r2SCAN+rVV10 gives an unsupported 8-cation-layer Hf0.5Zr0.5O2 (011) slab cleaved from the monoclinic P21/c phase (Hf and Zr in alternate planes, with 1 × (3 O replaced by 2 N) on each face per 38 Å² cell) (remark: not checked against measurements) a change from the bulk in the spacing between cation layers 7 and 8 (counted from the face with the higher vacuum level) of -10.1 %.